Simulation summary

tetragonal La3Mg4Y (P4/mmm, #123), keeping the Sr3Mg4Y lattice
functional: SevenNet-l3i5 (machine-learned potential)
incompressibility: 25 GPa

orthorhombic SnSTe (Aem2, #39)
functional: rev-vdW-DF2
V/N: 27.2 Å^3/atom